Task: estimate the r²SCAN result for a single O atom inserted into amorphous Ta₄N (in one cell, at the highest saddle of the easiest endless path, with nearby atoms Ta 2.02, Ta 2.06, Ta 2.17, N 2.32, Ta 2.40 Å away) (remark: a learned potential made the glass; no mode is imaginary here, as the unstable one also moves the host).
Answer: vibration frequency of the softest of the three oxygen modes in a static host 136 cm-1, vibrational wavenumber of O in the frozen host (intermediate of three modes) 410 cm-1 and highest of the three local vibrational mode (LVM) frequencies of O in the frozen host 612 cm-1

Q: What does rev-vdW-DF2 give for an ordered monolayer of the amine C18H39N (R-NH2 → RNH2*, R = octadecyl) on pristine anatase TiO₂(101) (3.45 molecules per nm², 2 per cell)?
A: The number of gauche dihedrals in the tail chains is 0 per cell, the number of adsorbate–surface bonds averaged over the molecules is 1 per molecule and the average adsorbate–substrate bond length d(N–Ti) is 2.31 Å.

Task: estimate the r²SCAN result for an extra Al atom in amorphous TeO2 (charge +3, mean over cells) (remark: a learned potential made the glass).
Answer: QTAIM charge of Al at the start of migration 2.58 e, total magnetisation at the starting point of the migration path 0 μ_B, distance from Al to its nearest atom at the start of migration 1.76 Å and strain energy of the amorphous host at the initial state of the hop 5.55 eV

Task: estimate the scalar-relativistic PBE0 result for an isolated neutral Ne–Mn atom pair (lowest electronic state found, spin-unrestricted) (remark: unlike r2SCAN's).
Answer: net number of unpaired electrons at 0.3 Å 1 and net number of unpaired electrons at 1.3 Å 5

Task: estimate the transition-state theory on HSE06-D3(BJ)//r2SCAN+rVV10 result for tetrakis(dimethylamido)hafnium adsorbed on a full inhibitor layer of bis(dimethylamino)dimethylsilane (bound by SiMe2(NMe2)2 + H* → SiC4H12N* + C2H7N; 1.7 per nm²), less one molecule per cell, on OH-terminated amorphous HfO₂ (6.7 OH nm⁻²) (1.19 nm² cell, gas at 10 Pa) (remark: not checked against measurements; one patch of a glass that a learned potential made; with estimated vibrations).
Answer: lg θ_eq for molecular adsorption at 250 °C, with no reactions considered -0.1

Task: estimate the HSE06 on r2SCAN+rVV10 geometries result for Ce-substituted Pca2₁ ZrO₂, 6.25% of cation sites ((111) film at -3% biaxial strain, one quasi-random Zr30Ce2O64 cell, uniform polarization reversal with the polar and spacer layers swapping roles) (remark: not checked against measurements; the path passes a structure below both polar states).
Answer: ΔE_sw (switching barrier) 5.1 meV per formula unit

Task: estimate the r2SCAN+rVV10 result for NH₂/NH-bearing a-Si₃N₄ in a rearranged geometry after 1.7 NH₂ → F substitutions per nm² (1.16 nm² cell) (remark: one patch of a glass that a learned potential made).
Answer: mean Bader charge before modification of surface Si bonded to 1 F of the added atoms 3.19 e, Q_Bader (mean, after modification) of surface Si bonded to 1 added F 3.23 e, mean Si–N back-bond length before modification, for back bonds that stay intact, surface Si bonded to 1 of the added F 1.767 Å and avg. Si-N back bond length, modified surface, intact bonds, surface Si with 1 added F 1.750 Å

Task: estimate the rev-vdW-DF2 result for a 4-layer stack of GaSe in AbbA BccB AbbA BccB stacking (sites lettered from the bottom, anions in capitals) (remark: not checked against measurements).
Answer: avg. ESP at layer 2 atoms minus avg. ESP at layer 1 atoms (bottom-up numbering) -13.3 mV, avg. ESP at layer 3 atoms minus avg. ESP at layer 2 atoms (bottom-up numbering) 26.5 mV and avg. ESP at layer 4 atoms minus avg. ESP at layer 3 atoms (bottom-up numbering) -37.8 mV

Task: estimate the r2SCAN+rVV10 result for Mo_4/MgO(100) (clean surface) (unreacted with the surface) (remark: this method missed its lab check; the heaped form may be barely stable, or a saddle).
Answer: energy of the heaped or upright form less the flat-lying form 0.89 eV

Task: estimate the r2SCAN + T-matrix and Boltzmann transport result for a hydrogen dopant on an oxygen site in indium gallium zinc oxide (R3m, rhombohedral) (ordered model, (1 Ga + 3 Zn)-coordinated O site, charge +1, no free-carrier scattering, 1e20 defects/cm³, 300 K, relaxation-time approximation) (remark: this method missed its lab check on dopants that give free carriers; the defect's scattering is probably a little low; the real, disordered material conducts heat much less well).
Answer: vibrational frequency below which modes carry 50% of the phonon heat flux 1.4 THz and phonon mean free path Λ corresponding to a normalized cumulative thermal conductivity of 50% 250 nm

Q: What does r2SCAN+rVV10 give for BCl₃ adsorbed on H-terminated Si(110), with one H on each top Si atom (coverage 0.80 per nm², intact)?
A: The minimum nonbonded B(ads)···H(surf) distance is 2.60 Å and the largest Δr(B–Cl) upon adsorption is 0.003 Å.

Task: estimate the r2SCAN+rVV10 result for the etch step (*NH)(*O)2SiF + H2O(g) → (*NH)(*O)SiF(OH) + *OH (H2O breaking the Si-O back bond; NH in place of one of the site's O neighbours) on hydroxylated α-cristobalite SiO₂(101) (4.9 OH/nm², single silanols) (1.63 nm² cell).
Answer: slab HOMO energy vs. vacuum before the reaction step -7.45 eV, energy of the lowest unoccupied state of the initial slab, referenced to vacuum -1.46 eV and change in surface-normal dipole per cell at the TS vs. the pre-reaction surface (outward positive) 0.09 e Å

Q: What does r2SCAN on r2SCAN+rVV10 geometries give for one He atom in vitreous Zr₂Al₂O₇ (remark: not checked against measurements; a learned potential made the glass)?
A: The solution energy E_sol at the lowest-energy site (gas-phase reference, negative = bound, median over 5 simulation cells) is 0.27 eV.

Task: estimate the HISS result for interstitial hydrogen in hexagonal lanthana (net spin 1 μB at charge 0 and 0 μB at charge -1, in a metastable form at charge 0) (remark: one charge is never the lowest (negative U)).
Answer: ΔQ (0/-1) 3.43 amu^½ Å and maximum displacement of any atom between the q = 0 and q = -1 geometries 0.10 Å

Task: estimate the HSE06 on r2SCAN geometries result for an O atom (bonded to 1 In and 2 Ga; 3.60 Å from the defect) at an O vacancy holding one H (charge -1; as H on metal; the missing O was bonded to 3 In and 1 Zn; nearest metals Ga at 1.6 Å, In at 1.7 Å, In at 2.4 Å, Zn at 3.0 Å and In at 3.6 Å) in In-Ga-Zn oxide (amorphous, 2:1:1 metal atomic ratio) (remark: such values missed their lab check; a learned potential made the glass; metals trap two of the electrons, and in HSE06 such forms are almost never as stable as charge +1).
Answer: oxygen-17 quadrupolar coupling C_Q 6.21 MHz

Q: What does HSE06 give for H on O's site in WO3 (P21/c) (on the 4e site with 2 W neighbours at a mean 1.91 Å)?
A: The minimum H–W interatomic distance in charge state +1 is 1.91 Å, the displacement of H from the lattice site in charge state +1 is 0.11 Å, the minimum H–W interatomic distance in charge state 0 is 1.91 Å and the displacement of H from the lattice site in charge state 0 is 0.14 Å.

Task: estimate the PBEsol result for wurtzite AlN with Mg on 8.33% of the cation sites and Hf on 8.33% of the cation sites (stress-free, one quasi-random Al40Mg4Hf4N48 cell) (remark: the same calculation in r2SCAN+rVV10 missed its lab check).
Answer: square of the thickness-mode electromechanical coupling factor k_t 12.2 %

Q: What does r2SCAN+rVV10 give for a free-standing (010) film of 6 cation layers cut from monoclinic (P21/c) Hf0.5Zr0.5O2 (Hf and Zr in alternate planes, with 1 HCl taken up on each face per 27 Å² cell) (remark: not checked against measurements; sensitive to the arrangement of H)?
A: The ⟨M–Cl⟩ bond length of 2-coordinated Cl at the lower-vacuum-level termination is 2.59 Å, the average net charge from Bader partitioning for chlorine bonded to 2 cations at the surface with the lower vacuum energy level is -0.66 e, the ⟨M–O⟩ bond length of 2-coordinated O at the lower-vacuum-level termination is 2.01 Å, the average net charge from Bader partitioning for oxygen bonded to 2 cations at the surface with the lower vacuum energy level is -1.24 e, the ⟨M–O⟩ bond length of 3-coordinated O at the lower-vacuum-level termination is 2.13 Å and the average net charge from Bader partitioning for oxygen bonded to 3 cations at the surface with the lower vacuum energy level is -1.31 e.

Q: What does r2SCAN + Landauer transport give for the extrinsic stacking fault on (1 1 1) with displacement vector 1/6[1 1 -2] on each of two planes in fcc Rh (remark: this method missed its lab check)?
A: The RA product is 0.0678 fΩ m², the average reflection probability R is 13.0 % and the area-normalised Landauer conductance, G/A is 1.924 ×10¹⁵ S/m².

Task: estimate the rev-vdW-DF2//r2SCAN+rVV10 result for the reaction Si2H6(g) → SiH3* + SiH3* (dissociative adsorption) at the two atoms of one dimer (bare Si and bare Si) on H-precovered Si(001)-(2×1), reaction site excepted, with one P atom as the nearest non-bonded top-layer neighbour of like type (no H on P, 2.36 nm² cell) (remark: r2SCAN+rVV10 missed its lab check on barriers).
Answer: surface reaction barrier from the adsorbed reactant, E_act 0.52 eV, apparent activation energy (TS relative to the separated reactants) 0.08 eV, energy barrier of the reverse step 2.59 eV and effective energy barrier (largest climb from any state to any later state on the path) 0.52 eV

Q: What does HISS give for Ge on Ga's site with added H near the interface of amorphous SiO2 on amorphous InGaZnO4 (2.5 Å into the amorphous InGaZnO4 from interface 1) (remark: one site in one model; not checked against measurements)?
A: The ΔE_pass relative to H₂ molecules, E_F at mid-gap of a-InGaZnO₄ (negative = exothermic) is -1.65 eV.

Task: estimate the r2SCAN+rVV10 result for a C atom (in C9H9O3Ru; bonded to 3 C and Ru, and to Ru of the surface) of the adsorbed product of the step Ru(dmbd)(CO)3 → C9H9O3Ru* + H* (Ru(dmbd)(CO)3 dissociates at a C-H bond of one of the diene's methyls; dmbd = 2,3-dimethylbutadiene) on adsorbate-free Ru (0001) facet (coverage 0.99 per nm²) (remark: the product may have lower forms).
Answer: shortest C–C bond length 1.47 Å, longest C–C bond length 1.52 Å, d_C-Ru 2.28 Å, d(C–Ru_surf) 2.44 Å and perpendicular height above the outermost heavy atom of the adsorbate-free substrate 2.5 Å

Task: estimate the r2SCAN+rVV10 result for a C atom (in C2H5S; bonded to 2 H, C and S) of the adsorbed product of the step OH* + EtSH → SEt* + H2O on hydroxylated bixbyite In₂O₃(111) surface with 3.4 bridging OH groups per nm² (coverage 0.56 per nm²) (remark: the product may have lower forms).
Answer: d_C-H 1.09 Å, bond length d(C-C) 1.52 Å, d_C-S 1.84 Å and perpendicular height above the outermost heavy atom of the adsorbate-free substrate 1.8 Å

Q: What does r²SCAN give for a Ga atom (with a share of the trapped electrons; neighbours O at 1.86, 1.90, 2.01 and 2.18 Å; nearest metal In at 2.65 Å; 1.58 Å from the defect) at an O vacancy (charge 0; the missing O was bonded to 1 In and 3 Ga; nearest metals In at 1.5 Å, Ga at 1.6 Å, Ga at 2.7 Å, Ga at 2.7 Å and Ga at 3.1 Å) in amorphous ternary oxide containing indium and gallium in a mole ratio of 1 to 1 (remark: not checked against measurements; a learned potential made the glass; includes a lasting rearrangement of the glass; with the core hole its sign may differ)?
A: The Ga 1s binding energy shift in the initial-state approximation, relative to the Ga mean in the pristine film is 0.15 eV and the defect-induced initial-state shift in the Ga 1s binding energy of the same atom is 0.17 eV.